DFT results

r²SCAN gives Ta at the hcp Ru Σ13 (31-40)[0001] symmetric tilt boundary (Γ = 1/0.83 atoms/nm²) (remark: not checked against measurements; the host has moments that may be an artifact) a FS segregation energy with the solute in its most stable site on either fracture surface, substitutional site in bulk Ru as zero (negative = bound) of -0.46 eV.